First-principles data

compound; case; theory; remark; result
Hf–N bond cleavage in Hf(OH)3-NHHf(OH)3 (a cluster model of an oxidized hafnium nitride surface) by HCl in aqueous solution; microsolvated by 3 additional H2O, c(preassociated etchant) = 1 mol/L, entering ligand first adds to the metal center; r²SCAN-D4/SMD//B3LYP-D4; "this method missed its lab check; the metal has fewer neighbors than in many solids, so may react far more easily than its film; the metal may hold too few waters; ωB97M-V's barriers on metals are below measured ones; forms with a further bridge, which can be much lower, were left out"; "largest free energy barrier at 25 °C measured from the reactants or any preceding minimum 55.7 kJ/mol; lg(k/s⁻¹) per bond from Eyring theory at 25 °C and c(preassociated etchant) = 1 mol/L 3.0"
the aqueous cleavage of the Si-Si bond of SiH(OH)-Si on an edge of a ten-atom cage cut from silicon and capped with H, as on a (100) face (a cluster model of silicon) by HF2⁻; 3 further explicit waters, etchant at 1 mol/L, associative path; PBE0-D3(BJ)/SMD//B3LYP-D4; "this method missed its lab check; the vibrations don't confirm a saddle"; "largest free energy barrier at 25 °C measured from the reactants or any preceding minimum 61.3 kJ/mol; log10 of the pseudo-first-order Eyring rate constant per bond in s⁻¹ at 25 °C and 1 mol/L etchant 2.1"
aqueous cleavage of the Si-O bond of SiF3-OB(OH)3⁻ (a cluster model of borosilicate glass) by F⁻; 3 additional explicit water molecules, 1 M etchant, associative pathway, not the lowest path found; PBE0-D3(BJ)/SMD//B3LYP-D4; "this method missed its lab check; continuum solvation is poor at so high a charge"; largest free energy barrier at 25 °C measured from the reactants or any preceding minimum 50.2 kJ/mol
aqueous cleavage of the Ge-Ge bond of Ge(GeH3)(OH)2-GeH3 (a cluster model of germanium) by HF with HCl; associative mechanism, 3 additional explicit waters, preformed etchant complex at 1 mol/L; ωB97M-V/C-PCM//B3LYP-D4; "this method missed its lab check; ωB97M-V's barriers for Ge and SiGe are far above those from measured etch rates"; "largest free energy barrier at 25 °C measured from the reactants or any preceding minimum 152.6 kJ/mol; lg(k/s⁻¹) per bond from Eyring theory at 25 °C and c(preassociated etchant) = 1 mol/L -13.9"
aqueous cleavage of the Si-F bond of Si(OSiH3)3-F (a cluster model of fluorinated SiO2) by water (helped by NH4⁺); microsolvated by 3 extra waters, 1 mol/L etchant, associative route; LC-ωPBE-D3(BJ)/SMD//B3LYP-D4; this method missed its lab check; "largest free energy barrier at 25 °C measured from the reactants or any preceding minimum 80.0 kJ/mol; log10 of the pseudo-first-order Eyring rate constant per bond in s⁻¹ at 25 °C and 1 mol/L etchant -1.2"
hydrolytic cleavage of the scandium–oxygen bond of the Sc2O3 model compound ScF2(H2O)-OSc(OH)2(H2O) by H3O⁺ in aqueous acid; with 3 extra water molecules treated explicitly, 1 mol L⁻¹ etchant, via hydrolysis; PBE0-D3(BJ)/SMD//B3LYP-D4; "this method missed its lab check; the metal has fewer neighbors than in many solids, so may react far more easily than its film; the metal may hold too few waters; ωB97M-V's barriers on metals are below measured ones; forms with a further bridge, which can be much lower, were left out"; "largest free energy barrier at 25 °C measured from the reactants or any preceding minimum 44.7 kJ/mol; log10 of the pseudo-first-order Eyring rate constant per bond in s⁻¹ at 25 °C and 1 mol/L etchant 5.0"
aqueous etch step in which OH⁻ breaks the Si-N bond of Si(NH2)2-NH in silicon nitride modeled as the ring cluster Si(NH2)2NH(SiH2NH)2; 3 additional explicit water molecules, 1 M etchant, associative pathway, not the lowest path found; ωB97M-V/SMD//B3LYP-D4; "this method missed its lab check; ωB97M-V's Si-N barriers are far below those from measured etch rates"; largest free energy barrier at 25 °C measured from the reactants or any preceding minimum 71.4 kJ/mol
cleavage of the Si–N bond by aqueous F⁻ in the Si(CH3)(OH)2-NHSiH3 cluster model of SiCN; microsolvated by 3 extra waters, 1 mol/L etchant, associative route; r²SCAN-D4/SMD//B3LYP-D4; "this method missed its lab check; ωB97M-V's Si-N barriers are far below those from measured etch rates"; "largest free energy barrier at 25 °C measured from the reactants or any preceding minimum 64.4 kJ/mol; log10 of the pseudo-first-order Eyring rate constant per bond in s⁻¹ at 25 °C and 1 mol/L etchant 1.5"
rupture of the Si–O bond of SiF3-OSi(OH)3 (a molecular model of SiO2) by H2PO4⁻-assisted water attack in aqueous medium; 1 M etchant plus 3 more explicit water molecules, associative channel, second alternative to the lowest channel identified; PBE0-D3(BJ)/SMD//B3LYP-D4; "this method missed its lab check; the vibrations don't confirm a saddle"; largest free energy barrier at 25 °C measured from the reactants or any preceding minimum 58.7 kJ/mol
aqueous cleavage of the Si-O bond of Si(C3H7)(OH)2-OSiH3 (a cluster model of a low-k film or a silane's monolayer) by water; pure water, 3 explicit water molecules added, via the associative pathway; PBE0-D3(BJ)/SMD//B3LYP-D4; this method missed its lab check; "largest free energy barrier at 25 °C measured from the reactants or any preceding minimum 109.9 kJ/mol; lg(k/s⁻¹) per bond from Eyring theory in pure H2O at 25 °C -6.5"
Ge–N bond cleavage in Ge(OH)3-NHGe(OH)3 (a cluster model of an oxidized germanium nitride surface) by H3PO4 in aqueous solution; microsolvated by 3 extra waters, 1 mol/L etchant, associative route; ωB97M-V/SMD//B3LYP-D4; this method missed its lab check; "largest free energy barrier at 25 °C measured from the reactants or any preceding minimum 15.5 kJ/mol; log10 of the pseudo-first-order Eyring rate constant per bond in s⁻¹ at 25 °C and 1 mol/L etchant 10.1"
the aqueous cleavage of the Si-O bond of Si(CH3)2F-OSiH3 (a cluster model of a low-k organosilicate) by F⁻; 3 further explicit waters, etchant at 1 mol/L, associative path; PBE0-D3(BJ)/SMD//B3LYP-D4; this method missed its lab check; "largest free energy barrier at 25 °C measured from the reactants or any preceding minimum 75.2 kJ/mol; log10 of the pseudo-first-order Eyring rate constant per bond in s⁻¹ at 25 °C and 1 mol/L etchant -0.4"
Si-Si bond cleavage in SiH2F-SiH3 (a cluster model of silicon) by F⁻ in aqueous solution; 3 additional explicit water molecules, 1 M etchant, associative pathway, not the lowest path found; ωB97M-V/C-PCM//B3LYP-D4; "this method missed its lab check; rough, as a constrained structure stands in for a saddle"; largest free energy barrier at 25 °C measured from the reactants or any preceding minimum 64.7 kJ/mol
aqueous-phase Si–C bond cleavage by H2O in SiF3-CH(SiH3)2 (SiC or SiCO cluster model); associative reaction in pure water with 3 more waters included explicitly, alternative to the lowest route found; PBE0-D3(BJ)/SMD//B3LYP-D4; this method missed its lab check; largest free energy barrier at 25 °C measured from the reactants or any preceding minimum 149.0 kJ/mol
the aqueous cleavage of the Si-N bond of Si(NHSiH3)2F-NHSiH3 (a cluster model of silicon nitride) by H3PO4 with H3O⁺; 3 further explicit waters, etchant at 1 mol/L, its parts already together, associative path; LC-ωPBE-D3(BJ)/SMD//B3LYP-D4; "this method missed its lab check; ωB97M-V's Si-N barriers are far below those from measured etch rates"; "largest free energy barrier at 25 °C measured from the reactants or any preceding minimum 17.9 kJ/mol; lg(k/s⁻¹) per bond from Eyring theory at 25 °C and c(preassociated etchant) = 1 mol/L 9.6"
cleavage of the Si–C bond in Si(OSiH3)(OH)2-CH3, a molecular model of low-k organosilicate glass, by the OH⁻ ion in water; microsolvated by 3 extra waters, 1 mol/L etchant, associative route; PBE0-D3(BJ)/SMD//B3LYP-D4; "this method missed its lab check; B3LYP-D4 and ωB97M-V disagree, so the saddle may be misplaced"; "largest free energy barrier at 25 °C measured from the reactants or any preceding minimum 135.3 kJ/mol; log10 of the pseudo-first-order Eyring rate constant per bond in s⁻¹ at 25 °C and 1 mol/L etchant -10.9"